DFT results

Within LMBJ, Cd7HgSeTe7 (space group Pmm2, no. 25) is found to have a harmonic average of the effective mass of holes over crystal directions of 0.279 m_0. LaP2 (space group Fm-3m) was studied in HSEsol (remark: doubtful: the cell is unstable against strain in DFT), where its elastic constant C11 equals -40.22 GPa, its elastic constant C12 equals 112.1 GPa and its elastic constant C44 equals 24.03 GPa. Within PBEsol, In2Ga3P5 (space group Imm2, no. 44) is found to have a bulk modulus K of 76 GPa. ZrNiGe (space group Pnma, no. 62) (+2% uniaxial strain along [010], other dimensions held) was studied in r2SCAN, where its N(E) within ~0.4 eV of EF equals 0.464 states/eV per atom, its total energy per atom referenced to zero strain equals 4.782 meV atom⁻¹ and its σ_uniaxial (tensile > 0) equals 4.933 GPa.